copper(II) sulfide (P4₂/mmc)
functional: DFT-PBEsol
mass per unit volume: 4.540 g cm⁻³
avg. NN distance r_NN: 2.268 angstrom
unit cell dimension a: 3.436 angstrom
lattice parameter c: 5.925 angstrom
avg. NN distance at the S site (4 neighbors): 2.268 angstrom
experimental value: CuS (hexagonal, P63/mmc): density 4.76 g/cm³ (298 K)